DFT results

VP in I41md, no. 109 by r2SCAN => ΔE relative to the NiAs-type structure -0.450 meV/atom
zinc-blende MgSe by PET-OMat-S (machine-learned potential) => ΔE relative to the NiAs-type structure -27.08 meV/atom